Task: estimate the LDA result for ZnIn2 (Fm-3m).
Answer: N(E) within ~0.2 eV of E$_F$ 0.359 states/eV per atom

Q: What does LDA give for orthorhombic Sr$_2$Pt$_3$Ag$_4$ (Fmmm) (remark: doubtful: it includes the strain energy of another functional's geometry)?
A: The enthalpy of formation is -0.43 eV atom⁻¹.